Within LC-ωPBE-D3(BJ)/SMD//B3LYP-D4 with no outer waters, the solution-phase equilibrium C5H10NO2S⁻ + [Ni(H2O)6]²⁺ ⇌ [Ni(C5H10NO2S)(H2O)3]⁺ + 3 H2O (solvent: water) (ligand, in any protonation state: L-methioninate) (remark: the same calculation in ωB97M-V/SMD missed its lab check; the method's mean absolute error on like measurements is 8.8 log units) is found to have a log10 of the complex formation constant at 25 °C of 21.9.

Within PBE0-D3(BJ)/SMD//B3LYP-D4 with no outer waters, aqueous complex formation ([Mg(H2O)6]^2+ + SO4^2- = [Mg(SO4)(H2O)5] + H2O) (ligand, in any protonation state: sulfate) (remark: the same calculation in ωB97M-V/SMD missed its lab check; the method's mean absolute error on like measurements is 8.8 log units) is found to have a log10 of the complex formation constant at 25 °C of 9.3.

the aqueous equilibrium [Al(H2O)6]³⁺ + C6H5O7³⁻ ⇌ [Al(C6H5O7)(H2O)3] + 3 H2O (ligand, in any protonation state: citrate) was studied in ωB97M-V/SMD//B3LYP-D4 with 12 explicit outer waters (remark: this method missed its lab check; the method's mean absolute error on like measurements is 1.8 log units), where its log10 of the complex formation constant at 25 °C equals 14.0 and its standard-state reaction Gibbs free energy (25 °C) equals -80.2 kJ/mol.

Within DLPNO-CCSD(T)/CBS//B3LYP-D4 plus ωB97M-V/SMD solvation with no outer waters, the solution-phase equilibrium C2H4NO2⁻ + [In(C2H4NO2)(H2O)4]²⁺ ⇌ [In(C2H4NO2)2(H2O)2]⁺ + 2 H2O (solvent: water) (ligand, in any protonation state: glycinate) (remark: the same calculation in ωB97M-V/SMD missed its lab check; the method's mean absolute error on like measurements is 9.5 log units) is found to have a log10 of the complex formation constant at 25 °C of 17.6.

the reaction [Cr(NH3)(H2O)5]³⁺ + NH3 ⇌ [Cr(NH3)2(H2O)4]³⁺ + H2O in aqueous solution was studied in PBE0-D3(BJ)/SMD//B3LYP-D4 with 12 explicit outer waters (remark: the same calculation in ωB97M-V/SMD missed its lab check; the method's mean absolute error on like measurements is 2.2 log units), where its log10 of the complex formation constant at 25 °C equals 4.5.

aqueous complex formation ([Zn(H2O)6]^2+ + S2O3^2- = [Zn(S2O3)(H2O)5] + H2O) (ligand, in any protonation state: thiosulfate) was studied in ωB97M-V/SMD//B3LYP-D4 with 12 explicit outer waters (remark: this method missed its lab check; the method's mean absolute error on like measurements is 1.8 log units), where its log10 of the complex formation constant at 25 °C equals 3.6 and its standard-state reaction Gibbs free energy (25 °C) equals -20.3 kJ/mol.

Within ωB97M-V/C-PCM//B3LYP-D4 with no outer waters, the aqueous complexation reaction [La(H2O)9]³⁺ + HPO4²⁻ = [La(HPO4)(H2O)8]⁺ + H2O (ligand, in any protonation state: phosphate) (remark: the same calculation in ωB97M-V/SMD missed its lab check) is found to have a log10 of the complex formation constant at 25 °C of 21.9.

Within ωB97M-V/SMD//B3LYP-D4 with no outer waters, the reaction [Bi(H2O)8]³⁺ + NH3 ⇌ [Bi(NH3)(H2O)7]³⁺ + H2O in aqueous solution (remark: this method missed its lab check; the method's mean absolute error on like measurements is 8.1 log units) is found to have a log10 of the complex formation constant at 25 °C of 4.5 and a standard-state reaction Gibbs free energy (25 °C) of -25.9 kJ/mol.

the ligand substitution [Y(H2O)8]³⁺ + C2H3O2⁻ → [Y(C2H3O2)(H2O)6]²⁺ + 2 H2O in water (ligand, in any protonation state: acetate) was studied in DLPNO-CCSD(T)/CBS//B3LYP-D4 plus ωB97M-V/SMD solvation with no outer waters (remark: the same calculation in ωB97M-V/SMD missed its lab check; the method's mean absolute error on like measurements is 9.5 log units), where its log10 of the complex formation constant at 25 °C equals 9.1.

the aqueous equilibrium [Ag(CN)(H2O)2] + CN⁻ ⇌ [Ag(CN)2]⁻ + 2 H2O (ligand, in any protonation state: cyanide) was studied in ωB97M-V/SMD//B3LYP-D4 with no outer waters (remark: this method missed its lab check; the method's mean absolute error on like measurements is 8.1 log units), where its log10 of the complex formation constant at 25 °C equals 15.9 and its standard-state reaction Gibbs free energy (25 °C) equals -90.9 kJ/mol.

the aqueous equilibrium [Ga(H2O)6]³⁺ + HPO4²⁻ ⇌ [Ga(H2PO4)(OH)(H2O)4]⁺ + H2O (ligand, in any protonation state: phosphate) was studied in PBE0-D3(BJ)/SMD//B3LYP-D4 with 12 explicit outer waters (remark: the same calculation in ωB97M-V/SMD missed its lab check; the method's mean absolute error on like measurements is 2.2 log units), where its log10 of the complex formation constant at 25 °C equals 3.4.

the solution-phase equilibrium C3H3N2⁻ + [Cu(H2O)6]²⁺ ⇌ [Cu(C3H4N2)(OH)(H2O)3]⁺ + 2 H2O (solvent: water) (ligand, in any protonation state: imidazole) was studied in r2SCAN-D4/SMD//B3LYP-D4 with 12 explicit outer waters (remark: the same calculation in ωB97M-V/SMD missed its lab check; the method's mean absolute error on like measurements is 1.9 log units), where its log10 of the complex formation constant at 25 °C equals 16.7.

Within PBE0-D3(BJ)/SMD//B3LYP-D4 with no outer waters, the aqueous complexation of the [Cu(H2O)4]⁺ cation by the C2H4NO2⁻ anion to produce [Cu(C2H4NO2)(H2O)] + 3 H2O (ligand, in any protonation state: glycinate) (remark: the same calculation in ωB97M-V/SMD missed its lab check; the method's mean absolute error on like measurements is 8.8 log units) is found to have a log10 of the complex formation constant at 25 °C of 12.5.

aqueous complex formation ([Ga(HO2)(H2O)5]^2+ + HO2^- = [Ga(HO2)2(H2O)4]^+ + H2O) (ligand, in any protonation state: peroxide) was studied in r2SCAN-D4/SMD//B3LYP-D4 with no outer waters (remark: the same calculation in ωB97M-V/SMD missed its lab check; the method's mean absolute error on like measurements is 8.8 log units), where its log10 of the complex formation constant at 25 °C equals 18.0.

Within r2SCAN-D4/SMD//B3LYP-D4 with no outer waters, the ligand substitution [Cr(H2O)6]³⁺ + C5H7O2⁻ → [Cr(C5H7O2)(H2O)4]²⁺ + 2 H2O in water (ligand, in any protonation state: acetylacetonate) (remark: the same calculation in ωB97M-V/SMD missed its lab check; the method's mean absolute error on like measurements is 8.8 log units) is found to have a log10 of the complex formation constant at 25 °C of 28.4.

Within LC-ωPBE-D3(BJ)/SMD//B3LYP-D4 with no outer waters, the aqueous equilibrium [Ru(NH3)3(H2O)3]³⁺ + NH3 ⇌ [Ru(NH3)4(H2O)2]³⁺ + H2O (remark: the same calculation in ωB97M-V/SMD missed its lab check; the method's mean absolute error on like measurements is 8.8 log units) is found to have a log10 of the complex formation constant at 25 °C of 10.9.

Within ωB97M-V/SMD//B3LYP-D4 with 12 explicit outer waters, the aqueous equilibrium [Ru(H2O)6]³⁺ + C8H4O4²⁻ ⇌ [Ru(C8H5O4)(OH)(H2O)4]⁺ + H2O (ligand, in any protonation state: phthalate) (remark: this method missed its lab check; the method's mean absolute error on like measurements is 1.8 log units) is found to have a log10 of the complex formation constant at 25 °C of 8.4 and a standard-state reaction Gibbs free energy (25 °C) of -48.0 kJ/mol.

Within ωB97M-V/SMD//B3LYP-D4 with 12 explicit outer waters, the reaction [Cr(H2O)6]³⁺ + NH3 ⇌ [Cr(NH3)(H2O)5]³⁺ + H2O in aqueous solution (remark: this method missed its lab check; the method's mean absolute error on like measurements is 1.8 log units) is found to have a log10 of the complex formation constant at 25 °C of 6.4 and a standard-state reaction Gibbs free energy (25 °C) of -36.5 kJ/mol.

the ligand exchange reaction [Co(H2O)6]³⁺ + C3H3N2⁻ → [Co(C3H4N2)(OH)(H2O)4]²⁺ + H2O in water (ligand, in any protonation state: pyrazole) was studied in LC-ωPBE-D3(BJ)/SMD//B3LYP-D4 with no outer waters (remark: the same calculation in ωB97M-V/SMD missed its lab check; the method's mean absolute error on like measurements is 8.8 log units), where its log10 of the complex formation constant at 25 °C equals 36.1.

Within PBE0-D3(BJ)/SMD//B3LYP-D4 with no outer waters, the aqueous equilibrium [La(H2O)9]³⁺ + NH2OH ⇌ [La(NH2OH)(H2O)7]³⁺ + 2 H2O (ligand, in any protonation state: hydroxylamine) (remark: the same calculation in ωB97M-V/SMD missed its lab check; the method's mean absolute error on like measurements is 8.8 log units) is found to have a log10 of the complex formation constant at 25 °C of -0.1.

the aqueous equilibrium [Cu(H2O)4]⁺ + C2H2N3⁻ ⇌ [Cu(C2H3N3)(OH)] + 3 H2O (ligand, in any protonation state: 1,2,4-triazole) was studied in LC-ωPBE-D3(BJ)/SMD//B3LYP-D4 with no outer waters (remark: the same calculation in ωB97M-V/SMD missed its lab check; the method's mean absolute error on like measurements is 8.8 log units), where its log10 of the complex formation constant at 25 °C equals 16.4.

Within PBE0-D3(BJ)/SMD//B3LYP-D4 with 12 explicit outer waters, the aqueous equilibrium [MoF5(H2O)]⁻ + F⁻ ⇌ [MoF6]²⁻ + H2O (remark: the same calculation in ωB97M-V/SMD missed its lab check; the method's mean absolute error on like measurements is 2.2 log units) is found to have a log10 of the complex formation constant at 25 °C of -2.1.

Within r2SCAN-D4/SMD//B3LYP-D4 with 12 explicit outer waters, the solution-phase equilibrium C2H4NO2⁻ + [Mg(H2O)6]²⁺ ⇌ [Mg(C2H4NO2)(H2O)4]⁺ + 2 H2O (solvent: water) (ligand, in any protonation state: glycinate) (remark: the same calculation in ωB97M-V/SMD missed its lab check; the method's mean absolute error on like measurements is 1.9 log units) is found to have a log10 of the complex formation constant at 25 °C of 4.7.

Within LC-ωPBE-D3(BJ)/SMD//B3LYP-D4 with no outer waters, the aqueous equilibrium [In(NH3)5(H2O)]³⁺ + NH3 ⇌ [In(NH3)6]³⁺ + H2O (remark: the same calculation in ωB97M-V/SMD missed its lab check; the method's mean absolute error on like measurements is 8.8 log units) is found to have a log10 of the complex formation constant at 25 °C of 5.1.

the reaction [TiF5(H2O)]⁻ + F⁻ ⇌ [TiF6]²⁻ + H2O in aqueous solution was studied in LC-ωPBE-D3(BJ)/SMD//B3LYP-D4 with no outer waters (remark: the same calculation in ωB97M-V/SMD missed its lab check; the method's mean absolute error on like measurements is 8.8 log units), where its log10 of the complex formation constant at 25 °C equals 14.3.

Within LC-ωPBE-D3(BJ)/SMD//B3LYP-D4 with no outer waters, the solution-phase equilibrium C2H4NO2⁻ + [Ru(C2H4NO2)(H2O)4]²⁺ ⇌ [Ru(C2H4NO2)2(H2O)2]⁺ + 2 H2O (solvent: water) (ligand, in any protonation state: glycinate) (remark: the same calculation in ωB97M-V/SMD missed its lab check; the method's mean absolute error on like measurements is 8.8 log units) is found to have a log10 of the complex formation constant at 25 °C of 24.0.

the reaction [Cr(H2O)6]³⁺ + C3H4N2 ⇌ [Cr(C3H4N2)(H2O)5]³⁺ + H2O in aqueous solution (ligand, in any protonation state: pyrazole) was studied in LC-ωPBE-D3(BJ)/SMD//B3LYP-D4 with no outer waters (remark: the same calculation in ωB97M-V/SMD missed its lab check; the method's mean absolute error on like measurements is 8.8 log units), where its log10 of the complex formation constant at 25 °C equals 5.4.

Within LC-ωPBE-D3(BJ)/SMD//B3LYP-D4 with no outer waters, the aqueous equilibrium [Cu(SO4)(H2O)3]⁻ + SO4²⁻ ⇌ [Cu(SO4)2]³⁻ + 3 H2O (ligand, in any protonation state: sulfate) (remark: the same calculation in ωB97M-V/SMD missed its lab check; the method's mean absolute error on like measurements is 8.8 log units) is found to have a log10 of the complex formation constant at 25 °C of 6.2.

the aqueous complexation of the [Cu(H2O)4]⁺ cation by the C3H6NO2⁻ anion to produce [Cu(C3H6NO2)(H2O)] + 3 H2O (ligand, in any protonation state: β-alaninate) was studied in r2SCAN-D4/SMD//B3LYP-D4 with no outer waters (remark: the same calculation in ωB97M-V/SMD missed its lab check; the method's mean absolute error on like measurements is 8.8 log units), where its log10 of the complex formation constant at 25 °C equals 13.3.

Within ωB97M-V/SMD//B3LYP-D4 with no outer waters, aqueous complex formation ([Ni(H2O)6]^2+ + C6H4N3^- = [Ni(C6H4N3)(H2O)5]^+ + H2O) (ligand, in any protonation state: benzotriazole) (remark: this method missed its lab check; the method's mean absolute error on like measurements is 8.1 log units) is found to have a log10 of the complex formation constant at 25 °C of 7.7 and a standard-state reaction Gibbs free energy (25 °C) of -44.0 kJ/mol.

Within ωB97M-V/SMD//B3LYP-D4 with 12 explicit outer waters plus a DLPNO-CCSD(T) correction found without them, the ligand exchange reaction [In(H2O)6]³⁺ + HS⁻ → [In(HS)(H2O)5]²⁺ + H2O in water (ligand, in any protonation state: sulfide) (remark: the same calculation in ωB97M-V/SMD missed its lab check; the method's mean absolute error on like measurements is 2.3 log units) is found to have a log10 of the complex formation constant at 25 °C of 11.0.

Within r2SCAN-D4/SMD//B3LYP-D4 with no outer waters, the aqueous equilibrium [Cu(H2O)4]⁺ + C5H7NO4²⁻ ⇌ [Cu(C5H7NO4)(H2O)]⁻ + 3 H2O (ligand, in any protonation state: L-glutamate) (remark: the same calculation in ωB97M-V/SMD missed its lab check; the method's mean absolute error on like measurements is 8.8 log units) is found to have a log10 of the complex formation constant at 25 °C of 15.9.